Al4NiMn3 in Pmmm; r2SCAN; shortest Ni–Al bond length 2.55 Å; shortest Mn–Al bond length 2.59 Å
CdHg2Se2S in Cmc21; r²SCAN+rVV10; S quadrupolar coupling magnitude 3.85 MHz; highest S NQR frequency 2.19 MHz
orthorhombic perovskite silver niobium oxide in Pbcm; r2SCAN; energy above the convex hull 15 meV per atom; atomisation energy per atom 5.64 eV/atom; density 6.75 g/cm³; vs observed: AgNbO3 (perovskite type): density = 6.782 g/cm³ (X-ray cell volume)
NiHf3 in Cmcm; r2SCAN; ωp 2.57 eV; root-mean-square Fermi velocity 2.09 ×10⁵ m/s; ρλ 16.7 ×10⁻¹⁶ Ω m²; smallest principal plasma frequency 2.19 eV; ωp,max 3.18 eV; ρλ product along the best axis 11.6 ×10⁻¹⁶ Ω m²